Computed values

Formula; Space group; Functional; Shear modulus μ [GPa]; Young's modulus (Y) [GPa]
GdNi2Cd; Pmma; r²SCAN; 42; 109